Computed values

PBEsol+D3(BJ) run on Al2PAs (P-4m2), on the lattice of Ga2PAs finished: calculated E_gap = 1.3 eV
hybrid DFT (HSE06) run on monoclinic In3CdBi (P21/m) (remark: doubtful) finished: DOS within ~0.2 eV of EF = 0.399 states/eV per atom